HSE06 on r²SCAN geometries gives a Zn atom (bonded to 3 O at 1.86 to 1.87 Å) in amorphous InGaZnO4 of low density (4.75 g/cm³) (defect-free, quenched sample 1) (remark: such values missed their lab check; a learned potential made the glass) a ⁶⁷Zn NQCC (C_Q) of 58.2 MHz.